{"formula": "Bi4TeSe3", "sg": "R-3m", "case": "+1% biaxial strain in the (0001) plane", "xc": "LDA", "volume [Å³ per atom]": 28.1}
{"formula": "Mn4N", "sg": "Pm-3m", "xc": "PW91", "remark": "doubtful", "density of states at the Fermi level [states/eV per atom]": 1.152, "spin polarisation near the Fermi level [%]": 61.41, "largest spin moment on one atom [μB]": 3.110, "experiment": "ordered moment = 3.85 μB (perovskite type, for Mn, Mn(e) site, antiparallel to Mn(f))"}